DFT results

| formula | space group | functional | formation energy per atom [eV/atom] |
|---|---|---|---|
| La₃CuO₆ | Cmc2₁, No. 36 | DFT-r2SCAN | -2.89 |